Crystal, Case, Theory, Remark, Result
clean (100) surface of TiN, "reaction [C2H5S2]* + Ru(EtCp)2 → EtCp* + [C2H5S2]Ru(EtCp)* (Ru(EtCp)2 = bis(ethylcyclopentadienyl)ruthenium) at a full inhibitor layer of 1,2-ethanedithiol (bound by ethanedithiol → C2H5S2* + ½ H2; 3.4 per nm²), less one molecule per cell,, supercell area of 1.78 nm²", rev-vdW-DF2//r²SCAN+rVV10, not checked against measurements; other bonds change too; the reference layer relaxed to a lower form, ΔE_rxn (separated reactants → adsorbed products) 0.34 eV
clean (110) surface of tungsten, "reaction MoO2Cl2 → MoOCl2* + O* at a full inhibitor layer of aniline (bound by aniline → C6H6N* + ½ H2; 2.7 per nm²), surface cell area 1.48 nm², p = 10 Pa", transition-state theory on optB88-vdW//r²SCAN+rVV10, "not checked against measurements; a higher saddle may lie on the way; from a constrained structure, not a true saddle; other bonds change too; the product can fall back, so it assumes a further step that takes 1 s; with estimated vibrations", "log10 of the net turnover frequency in s⁻¹ at 250 °C, neglecting competing reactions 1.9; log10 of the net turnover frequency in s⁻¹ at 400 °C, neglecting competing reactions 1.5; log10 of the net turnover frequency in s⁻¹ at 550 °C, neglecting competing reactions 1.1"
clean (110) surface of molybdenum, "reaction Hf(MeCp)2Me2 → HfC12H13* + H* + CH3* + CH3* (in which further bonds part too; Hf(MeCp)2Me2 = dimethylbis(methylcyclopentadienyl)hafnium), surface cell area 1.12 nm², p = 10 Pa", transition-state theory on optB88-vdW//r²SCAN+rVV10, r2SCAN+rVV10 missed its lab check on sticking probabilities; a higher saddle may lie on the way; crowded by its periodic images; other bonds change too, "base-10 logarithm of the reverse rate coefficient in s⁻¹ at 250 °C -1.3; base-10 logarithm of the reactive sticking coefficient, 250 °C 0.0"
OH-terminated amorphous HfO₂ (6.7 OH nm⁻²), "reaction [C6H6N]* + Hf(NO3)4 → NO3* + [C6H6N]Hf(NO3)3 at a full inhibitor layer of aniline (bound by aniline + OH* → C6H6N* + H2O; 4.2 per nm²), surface cell area 1.19 nm², p = 10 Pa", transition-state theory on optB88-vdW//r²SCAN+rVV10, "not checked against measurements; from a constrained structure, not a true saddle; one patch of a glass that a learned potential made; the true top may be higher; with estimated vibrations", "log10 of the net turnover frequency in s⁻¹ at 150 °C, neglecting competing reactions -14.0; log10 of the net turnover frequency in s⁻¹ at 250 °C, neglecting competing reactions -12.0; log10 of the net turnover frequency in s⁻¹ at 350 °C, neglecting competing reactions -10.7"